DFT results

* ZnBeGe2N4 in I-4, interstitial Ni: r2SCAN change in cell volume induced by one extra nickel atom 16.4 Å^3, change in total magnetic moment of the cell on adding one Ni atom 0.00 μ_B
* β-zinc diphosphide(100) surface in P2$_{1}$/c, monoclinic: the study of adsorption in HSE06 (starting from r2SCAN's structures) HSE06 ΔE$_{ads}$(O) 0.36 eV, HSE06 ΔE$_{ads}$(S) -0.15 eV, HSE06 adsorption energy difference ΔE_O* − ΔE_S* 0.51 eV
* orthorhombic Os$_{2}$Ta$_{3}$ in Cmm2, orthorhombic: r2SCAN formation energy per atom -0.37 eV atom⁻¹
* tetragonal TaYGe in P4/nmm, tetragonal: r2SCAN+rVV10 net spin moment 0.22 μB/atom
* hexagonal Ir$_{2}$ScBa$_{3}$O$_{9}$ in P6$_{3}$/mmc, hexagonal: r2SCAN formation energy per atom -2.39 eV atom⁻¹
* monoclinic InCdAgSe$_{3}$(111) surface in Cc, monoclinic: r2SCAN+rVV10 surface energy per unit area 0.51 J m⁻²
* monoclinic Zr$_{3}$Ca$_{2}$O$_{8}$ in C2/m, monoclinic: SCAN net spin moment 0.00 μB/atom
* triclinic RuZr$_{8}$Y$_{7}$N$_{16}$ in P$\bar{1}$, triclinic: r2SCAN calculated band-gap energy 0.00 eV
* D03 Fe3Co in Fm-3m, interstitial He: r2SCAN binding energy of a single interstitial He atom -4.64 eV, change in cell volume induced by one extra helium atom 7.7 Å^3, change in total magnetic moment of the cell on adding one He atom 0.64 μ_B
* rhombohedral Bi$_{6}$O$_{8}$Se in R$\bar{3}$, rhombohedral: HSE06 formation energy per atom -1.02 eV atom⁻¹
* monoclinic Ga$_{2}$InTe$_{3}$ in C2/m, monoclinic: r2SCAN+rVV10 bulk elastic modulus 22 GPa
* monoclinic zinc oxysulfate(101) surface in P2$_{1}$/m, monoclinic: r2SCAN surface energy per unit area 0.52 J m⁻²
* triclinic SnCaGeO$_{5}$ in P$\bar{1}$, triclinic: r2SCAN shear modulus G 56.2 GPa, modulus of elasticity in tension 145 GPa
* tetragonal GaCaN in P4/nmm, tetragonal: PBEsol bulk elastic modulus 85 GPa
* monoclinic ZnSr$_{15}$Ge$_{16}$O$_{48}$ in Cm, monoclinic: r2SCANh net spin moment 0.00 μB/atom
* cubic AlCdPd$_{2}$ in Fm$\bar{3}$m, cubic: r2SCAN net spin moment 0.00 μB/atom